Task: estimate the DFT (PBEsol) result for t-LaNbO4 ((001) in-plane biaxial strain of -1%) (remark: doubtful).
Answer: hole effective mass (harmonic mean over directions) 2.041 m0

Task: estimate the DFT (PBEsol) result for antiperovskite Ti3InN (uniaxially strained by +1.5% along [110]).
Answer: cell volume per atom 14.3 Å3/atom

Task: estimate the DFT (PBE) result for BeZn2 in Amm2.
Answer: a 4.043 Å, length of lattice vector b 2.667 Å, length of lattice vector c 14.08 Å, theoretical density 6.117 g/cm3, mean nearest-neighbour distance 2.522 Å and shortest center-to-vertex distance in the Zn coordination polyhedron 2.494 Å

Task: estimate the DFT (PBEsol) result for VSi2C2Sn in No. 156.
Answer: N(E) within ~0.2 eV of EF 0.457 states/eV per atom and maximum atom-resolved spin moment 1.145 Bohr magnetons

Q: What does GLLB-SC give for paraelectric LiNbO3 (at p = 8 GPa)?
A: The CBM effective mass is 0.81 m0.

Q: What does rev-vdW-DF2 give for AgBS2 in Pmc21?
A: The theoretical Eg is 0.00 eV.

Task: estimate the PET-OMat-S (machine-learned potential) result for Si5GeP8 in Pm.
Answer: cell volume per atom 20.7 Å3/atom

Q: What does DFT-LDA give for Pb2ZrSnO6 in No. 160 ((0001) in-plane biaxial strain of -0.8%)?
A: The relative change in the (0001) interplanar spacing is 0.717 %.